Computed values

Q: What does CHGNet 0.3.0 (machine-learned potential) give for hanawaltite (Hg₇O₃Cl₂) (+2% isotropic strain within the (001) plane)?
A: The ΔE vs. the undeformed cell is 0.902 meV atom⁻¹ and the average of the two in-plane principal stresses (tension taken as positive) is 0.250 GPa.

Q: What does DFT (PBEsol) give for In3GaPAs3 [P3m1] (-0.75% biaxial strain in the (0001) plane)?
A: The ΔE vs. the undeformed cell is 1.250 meV atom⁻¹ and the average of the two in-plane principal stresses (tension taken as positive) is -0.990 GPa.

Q: What does PET-OMat-S (machine-learned potential) give for Fe4Ir [I4/m] (-2.4% biaxial strain in the (100) plane)?
A: The ΔE vs. the undeformed cell is 11.92 meV atom⁻¹ and the average of the two in-plane principal stresses (tension taken as positive) is -6.677 GPa.

Q: What does SevenNet-0 (machine-learned potential) give for LaNiO3 [R-3c] (+2.4% uniaxial strain along [1-100])?
A: The ΔE vs. the undeformed cell is 2.198 meV atom⁻¹ and the uniaxial stress (tension positive) is 2.639 GPa.

Q: What does SevenNet-l3i5 (machine-learned potential) give for CoNi₃GeSi₃ [R3] (+3% isotropic strain within the (0001) plane)?
A: The ΔE vs. the undeformed cell is 12.13 meV atom⁻¹ and the average of the two in-plane principal stresses (tension taken as positive) is 5.374 GPa.

Q: What does MEAM (force field) give for MnNi₂ [C2/m] (+2.25% [010] uniaxial strain)?
A: The ΔE vs. the undeformed cell is 2.979 meV atom⁻¹ and the uniaxial stress (tension positive) is 3.587 GPa.

Q: What does PET-OMat-S (machine-learned potential) give for HfPdNi₂Si₄ [Pm] (-1.2% [001] uniaxial strain)?
A: The ΔE vs. the undeformed cell is 0.428 meV atom⁻¹ and the uniaxial stress (tension positive) is -0.865 GPa.

Q: What does PET-OMAD-S (machine-learned potential) give for CsCuF₆ [R3̄] (+0.5% isotropic strain within the (101̄0) plane)?
A: The ΔE vs. the undeformed cell is 0.079 meV atom⁻¹ and the average of the two in-plane principal stresses (tension taken as positive) is 0.159 GPa.

Q: What does SevenNet-0 (machine-learned potential) give for CaV₂O₆ [C2/m] (+2.4% biaxial strain in (001), no Poisson relaxation) (remark: doubtful: it relaxed to a cell whose proportions differ from the given one's by over 8%)?
A: The ΔE vs. the undeformed cell is 8.714 meV atom⁻¹ and the average of the two in-plane principal stresses (tension taken as positive) is 3.469 GPa.

Q: What does SevenNet-l3i5 (machine-learned potential) give for 9R-BaRuO3 [R-3m] (+1.5% uniaxial strain along [1-100])?
A: The ΔE vs. the undeformed cell is 1.161 meV atom⁻¹ and the uniaxial stress (tension positive) is 1.724 GPa.

Q: What does PET-OMat-S (machine-learned potential) give for Zr₂N₂Te [Immm] (+2% isotropic strain within the (001) plane)?
A: The ΔE vs. the undeformed cell is 11.38 meV atom⁻¹ and the average of the two in-plane principal stresses (tension taken as positive) is 4.533 GPa.

Task: estimate the MACE-MPA-0 (machine-learned potential) result for Sc₄Co₂NiZn [R3̄m] (+1.5% [11̄00] uniaxial strain).
Answer: ΔE vs. the undeformed cell 1.282 meV atom⁻¹ and uniaxial stress (tension positive) 1.676 GPa

Q: What does r2SCAN+D3(BJ) give for SiTe [C2] (+1% [100] uniaxial strain)?
A: The ΔE vs. the undeformed cell is 0.216 meV atom⁻¹ and the uniaxial stress (tension positive) is 0.216 GPa.

Task: estimate the DFT (PBEsol) result for Ag3AsO4 [R3c] (-1% uniaxial strain along [11-20]).
Answer: ΔE vs. the undeformed cell 0.161 meV atom⁻¹ and uniaxial stress (tension positive) -0.276 GPa

Task: estimate the PET-OMat-S (machine-learned potential) result for Ti₂GaN [P6₃/mmc] (under uniaxial strain of +2.25% in the [0001] direction, other dimensions fixed).
Answer: ΔE vs. the undeformed cell 5.366 meV atom⁻¹ and uniaxial stress (tension positive) 5.597 GPa

Q: What does GFN1-xTB (tight binding) give for B5PAs3Sb [R3m] (+2% biaxial strain in the (10-10) plane)?
A: The ΔE vs. the undeformed cell is 11.54 meV atom⁻¹ and the average of the two in-plane principal stresses (tension taken as positive) is 6.604 GPa.

Q: What does GFN1-xTB (tight binding) give for CoNiSi₂ [Pmc2₁] (+0.5% isotropic strain within the (001) plane)?
A: The ΔE vs. the undeformed cell is 0.368 meV atom⁻¹ and the average of the two in-plane principal stresses (tension taken as positive) is 0.760 GPa.

Task: estimate the EAM (force field) result for WPd₃Cu₂ [P4/mmm] (-2% isotropic strain within the (001) plane).
Answer: ΔE vs. the undeformed cell 4.507 meV atom⁻¹ and average of the two in-plane principal stresses (tension taken as positive) -2.661 GPa

Task: estimate the DFT (r2SCAN) result for PtS [P42/mmc] (+1.5% biaxial strain in the (001) plane, other dimensions held).
Answer: ΔE vs. the undeformed cell 6.800 meV atom⁻¹ and average of the two in-plane principal stresses (tension taken as positive) 3.834 GPa

Q: What does PET-OMat-S (machine-learned potential) give for y-Y₂Si₂O₇ (sheared by +2.25% between the [001] and [010] axes)?
A: The ΔE vs. the undeformed cell is 1.571 meV atom⁻¹ and the tangential stress is 1.676 GPa.

Q: What does PET-OMat-S (machine-learned potential) give for Ti₃Co₃Ge₂Si [P6̄2m] (under uniaxial strain of -3% in the [112̄0] direction, other dimensions fixed)?
A: The ΔE vs. the undeformed cell is 10.91 meV atom⁻¹ and the uniaxial stress (tension positive) is -8.983 GPa.

Q: What does DFT (PBEsol) give for Mo₂Cr₃C₂ [C2/m] (+1.2% [100] uniaxial strain)?
A: The ΔE vs. the undeformed cell is 1.279 meV atom⁻¹ and the uniaxial stress (tension positive) is 3.643 GPa.

Q: What does DFT (PBEsol) give for NaBeAs [P6₃/mmc] (+2% biaxial strain in (101̄0), no Poisson relaxation)?
A: The ΔE vs. the undeformed cell is 4.445 meV atom⁻¹ and the average of the two in-plane principal stresses (tension taken as positive) is 2.141 GPa.

Q: What does rigid-ion Morse (force field) give for α-quartz GeO₂ [P3₁21] (-0.75% [11̄00] uniaxial strain)?
A: The ΔE vs. the undeformed cell is 0.117 meV atom⁻¹ and the uniaxial stress (tension positive) is -0.342 GPa.

Task: estimate the MACE-MPA-0 (machine-learned potential) result for RbScGaF₇ [Amm2] (-1.2% [001] uniaxial strain).
Answer: ΔE vs. the undeformed cell 0.526 meV atom⁻¹ and uniaxial stress (tension positive) -1.011 GPa

Task: estimate the PET-MAD-S 1.6 (machine-learned potential) result for NbAg₂ [P6/mmm] (sheared by +1.12% between the [0001] and [11̄00] axes).
Answer: ΔE vs. the undeformed cell 0.144 meV atom⁻¹ and tangential stress 0.257 GPa

Task: estimate the hybrid DFT (HSE06) result for LaLi₃Al₂ [P6/mmm] (under uniaxial strain of +1% in the [112̄0] direction, other dimensions fixed).
Answer: ΔE vs. the undeformed cell 0.102 meV atom⁻¹ and uniaxial stress (tension positive) 0.073 GPa

Q: What does MACE-MPA-0 (machine-learned potential) give for AgNi₂VS₄ [P4̄2m] (+2% isotropic strain within the (001) plane)?
A: The ΔE vs. the undeformed cell is 3.921 meV atom⁻¹ and the average of the two in-plane principal stresses (tension taken as positive) is 1.504 GPa.

Q: What does DFT (PBEsol) give for PuB₂C [R3̄m] (+4.5% isotropic strain within the (101̄0) plane) (remark: doubtful)?
A: The ΔE vs. the undeformed cell is 47.60 meV atom⁻¹.

Task: estimate the OFR2 result for CaInAlSe4 [I-4] (+2% biaxial strain in the (100) plane, other dimensions held).
Answer: ΔE vs. the undeformed cell 3.321 meV atom⁻¹ and average of the two in-plane principal stresses (tension taken as positive) 1.053 GPa

Task: estimate the PET-OMAD-S (machine-learned potential) result for SrSn₂Se₃ [Immm] (+1.2% [010] uniaxial strain).
Answer: ΔE vs. the undeformed cell 1.407 meV atom⁻¹ and uniaxial stress (tension positive) 1.331 GPa

Task: estimate the PET-OMat-S (machine-learned potential) result for cubic AlAs (-2% isotropic strain within the (001) plane).
Answer: ΔE vs. the undeformed cell 6.652 meV atom⁻¹ and average of the two in-plane principal stresses (tension taken as positive) -2.286 GPa